{"formula": "UKCs₂Br₆", "sg": "Fm3̄m", "xc": "r2SCAN+U", "formation energy from the elements [eV per atom]": -1.96}
{"formula": "BiAg₂BaSb", "sg": "P4/nmm", "xc": "r2SCAN+rVV10", "formation energy from the elements [eV per atom]": -0.56}
{"formula": "Mg₄YLa₃", "sg": "P4/mmm", "xc": "r2SCAN", "formation energy from the elements [eV per atom]": -0.12}
{"formula": "Al₂Ga₅Mg₅", "sg": "C2/m", "xc": "r2SCAN", "formation energy from the elements [eV per atom]": -0.07}
{"formula": "CoFeGdSi₂", "sg": "I4̄m2", "xc": "r2SCAN", "formation energy from the elements [eV per atom]": -0.62}
{"formula": "AlIr₂ZrLa", "sg": "I4̄m2", "xc": "r2SCAN", "formation energy from the elements [eV per atom]": -0.92}
{"formula": "Fe7Al2", "sg": "P-3m1", "xc": "r2SCAN", "formation energy from the elements [eV per atom]": -0.16}
{"formula": "Ni₂NaRb₂F₇", "sg": "I4/mmm", "xc": "r2SCAN+U", "formation energy from the elements [eV per atom]": -2.66}
{"formula": "Rb3ErY2S6", "sg": "C2/m", "xc": "r2SCAN+rVV10", "formation energy from the elements [eV per atom]": -2.18}
{"formula": "GaTi₄CN₂", "sg": "P6₃/mmc", "xc": "r2SCAN", "formation energy from the elements [eV per atom]": -1.41}
{"formula": "Mg2CuAuSb2", "sg": "Pm", "xc": "r2SCAN", "formation energy from the elements [eV per atom]": -0.41}
{"formula": "Sn₂In₃RhLa₃", "sg": "P6̄2m", "xc": "r2SCAN", "formation energy from the elements [eV per atom]": -0.82}
{"formula": "C₁₄H₁₂N₄", "sg": "P1̄", "xc": "r2SCAN+rVV10", "formation energy from the elements [eV per atom]": 0.02}
{"formula": "silicon ditelluride", "sg": "P2₁/c", "xc": "r2SCAN+rVV10", "formation energy from the elements [eV per atom]": -0.08}
{"formula": "ZnAuRhLa₂", "sg": "P2₁/m", "xc": "r2SCAN", "formation energy from the elements [eV per atom]": -0.74}
{"formula": "Sr2NiRuO6", "sg": "I4/m", "xc": "r2SCAN+U", "formation energy from the elements [eV per atom]": -2.08}